compound, space group, theory, formation energy [eV per atom]
trigonal SnSc₂GeO₅, "P3m1, No. 156", rev-vdW-DF2, -2.36